Calculated properties

wurtzite GaN (P6₃mc), (Mn_Ga–Fᵢ) defect complex, charge 0, spin 3/2, about Cs symmetry, nucleus: Mn with 1 F at 1.82 Å and 4 N at 1.92 to 2.02 Å, part of the defect and with the most spin | DD-PBE0 on HSE06 geometries (remark: transition-metal guests' couplings missed their lab check; the orbital term is left out, and may be large) | ⁵⁵Mn Fermi contact parameter -93.3 MHz | ⁵⁵Mn dipolar HFC constant (A∥ − A_iso)/2 19.9 MHz